Simulation summary

r²SCAN+D3(BJ) run on Mo2ReS5Te [Cm] finished: computed band gap = 0.0 eV
BLYP run on Ca2HfZrSb4 [P2/m, no. 10], neutral Hf on the Ca site (site 1 of 2), pure-element reservoirs, 32-atom supercell (remark: doubtful: it includes the strain energy of another functional's geometry) finished: formation energy = 1.6 eV
optB88-vdW run on V3AsN(110) [Cmcm, no. 63], 8.8 Å thick finished: density of states within about 0.2 eV of the Fermi level = 0.880 states/eV per atom
MS1 run on Mg2CdO3 [Cc, no. 9], neutral vacancy on the Mg sublattice (site 2 of 2), 36 atoms per supercell finished: net spin moment of the cell = 2 μB, largest spin moment on one atom = 0.484 μB
DFT-r2SCAN run on Ba2AuN [R3m] finished: lattice constant a = 4.047 Å, lattice constant c = 23.79 Å, density = 7.169 g/cm³, mean distance to the nearest neighbour = 2.929 Å, shortest distance between two atoms = 2.772 Å
r²SCAN+SOC run on Sc4RhAu2Ag(11-20) [R-3m, no. 166], 11.8 Å thick (remark: doubtful: it includes the strain energy of another functional's geometry) finished: surface energy = 1.2 J/m²
HSEsol run on TaWC2 [P-6m2, no. 187] finished: computed band gap = 0.0 eV
DFT (LDA) run on Sc2Bi2Sb2Te9, neutral vacancy on the Te sublattice (site 3 of 9) in a sheet, pure-element reservoirs, 30-atom supercell (remark: doubtful: it includes the strain energy of another functional's geometry) finished: formation energy = 2.0 eV